We ran PET-MAD-S 1.6 (machine-learned potential) on ZrTi2N3 (I4/mmm, tetragonal) and found that its formation energy is -1.93 eV atom⁻¹.

When a free-standing 2D crystal of boron nitride (BN) (P-6m2, hexagonal) (2 layers thick) is calculated with LDA (remark: doubtful), the electron affinity (EA) is 1.81 eV. Measurements on BN (cubic, F-43m) find an electron affinity of -0.3 eV.

We ran PBE on the MnVP2 (100) surface (Pmn21, orthorhombic) (9.2 Å slab) (remark: doubtful) and found that its vacuum work function is 4.33 eV.

When the OsSnS (100) surface (Pmn21, orthorhombic) (4.6 Å slab) is calculated with PBEsol, the computed VBM–CBM gap is 0.00 eV.